We ran PET-OMat-S (machine-learned potential) on MoCd6 (Fm-3m) and found that its shear modulus (VRH average) is 39.52 GPa, its Young's modulus (Voigt–Reuss–Hill average) is 100.3 GPa, its stiffness matrix element C11 is 111.9 GPa, its stiffness matrix element C12 is 52.50 GPa, its stiffness matrix element C44 is 47.84 GPa and its Poisson's ratio ν_H in the Hill approximation is 0.269.
We ran PBEsol on AgCoRhF6 (P312) and found that its ΔH_f is -1.36 eV atom⁻¹.